{"formula": "Li₂AuGa", "sg": "No. 216", "case": "(110) facet, 6.5-Å-thick slab", "xc": "r²SCAN", "calculated band gap [eV]": 0.00}
{"formula": "LiMgFe₄O₈", "sg": "No. 216", "xc": "HSE06", "remark": "not the ground state; doubtful: the run may have ended in a false, metastable or unconverged electronic or spin state", "calculated band gap [eV]": 0.00}